Simulation summary

crystal, space group, method, remark, magnetic moment [μB/atom]
cubic Be2 Os1 Pt1, "Fm-3m, #225", DFT (PBE), -, 0.0
tetragonal Al1 La2 N1 O3, "I4mm, #107", r2SCAN meta-GGA, -, 0.0
monoclinic As2 Na1 Nb1 O8, "C2/m, #12", r2SCAN+rVV10, -, 0.0
orthorhombic La1 Li1 O6 Tc2, "Pmc21, #26", r2SCAN meta-GGA, -, 0.0
trigonal Cl6 Cs1 Mo1 V1, "P3m1, #156", r2SCAN+U+rVV10, -, 0.7
orthorhombic Cl2 I1 Sb1, "Pnma, #62", r2SCAN+rVV10, -, 0.0
cubic Ir1 Na2 Tl1, "Fm-3m, #225", r2SCAN meta-GGA, -, 0.0
Cs10Cu9Cl20, P-1, r2SCAN meta-GGA, the magnetic order is undecided, 0.0
La4Pd3Sb8, P-42m, DFT (PBE), -, 0.0
Ba2Mn2CP2, C2/m, r2SCAN meta-GGA, -, 0.0
tetragonal Ag1 In1 Te2, "I-42d, #122", HSE06+D3, -, 0.0
hexagonal Cl3 Lu1, "P63/mmc, #194", r2SCAN meta-GGA, -, 0.0